DFT results

- Au₂AlBC₂ in P6̄m2: DFT (PBE) density of states within about 0.2 eV of the Fermi level 0.224 states/eV per atom